Calculated properties

We ran DFT-r2SCAN on an H atom (neighbours Zn at 1.58 Å (which has 3 O), Zn at 1.81 Å (4 O), Zn at 2.16 Å (4 O); nearest O at 2.40 and 2.67 Å) at interstitial H (charge -1; as H on metal; nearest metals Zn at 1.6 Å, Zn at 1.8 Å, Zn at 2.2 Å, Zn at 3.3 Å and Zn at 3.3 Å) in amorphous In-Zn oxide (In:Zn = 1:5) (remark: such values missed their lab check, which had only other elements; a learned potential made the glass; usually not the lowest form at this charge; includes a lasting rearrangement of the glass) and found that its ²H QCC (C_Q) is 0.058 MHz and its quadrupole asymmetry parameter η is 0.57.

When gaseous AlH(OiPr) (name: hydrido(isopropoxo)aluminium) is calculated with G0W0@ωB97X-D3(BJ)//ωB97X-D3(BJ) (remark: not checked against measurements), the ionization energy of occupied level 1, counted from the highest, degenerate levels grouped is 7.9 eV, the ionization energy of occupied level 2, counted from the highest, degenerate levels grouped is 10.6 eV, the ionization energy of occupied level 3, counted from the highest, degenerate levels grouped is 10.8 eV, the ionization energy of occupied level 4, counted from the highest, degenerate levels grouped is 11.1 eV, the ionization energy of occupied level 5, counted from the highest, degenerate levels grouped is 12.0 eV and the ionization energy of occupied level 6, counted from the highest, degenerate levels grouped is 12.7 eV.

We ran HSE06 (partly with r2SCAN force constants) + T-matrix and Boltzmann transport on Ptᵢ in zinc blende Ge₀.₅Si₀.₅ (ordered structure, neutral charge state, defect concentration 1×10²⁰ cm⁻³) (remark: the same calculation in r2SCAN missed its lab check; from a small supercell, whose images affect the defect strongly; the real, disordered material conducts heat much less well; rough, as an atom is too loosely held to be harmonic) and found that its mean inverse phonon lifetime at 0.5 THz from defect-induced force-constant changes alone is 0.0061 ns⁻¹, its mean inverse phonon lifetime at 1 THz from defect-induced force-constant changes alone is 0.11 ns⁻¹, its mean inverse phonon lifetime at 1.5 THz from defect-induced force-constant changes alone is 0.76 ns⁻¹, its mean inverse phonon lifetime at 2 THz from defect-induced force-constant changes alone is 8.6 ns⁻¹, its mean inverse phonon lifetime at 3 THz from defect-induced force-constant changes alone is 85 ns⁻¹ and its mean inverse phonon lifetime at 4 THz from defect-induced force-constant changes alone is 100 ns⁻¹.

We ran rev-vdW-DF2 on an ordered monolayer of the aminosilane C8H21NSi (O-H* + R-SiMe2(NMe2) → O-SiMe2R* + HNMe2, R = butyl) on hydroxylated wurtzite ZnO(0001), with 5.6 bridging OH per nm² (areal density 2.22 nm⁻², 2-molecule supercell) (remark: this kind of calculation missed its lab check; the polar slab has an unscreened field; such changes were mostly too negative) and found that its change in work function after coating, taken as the vacuum-level step with band bending neglected is 0.67 eV.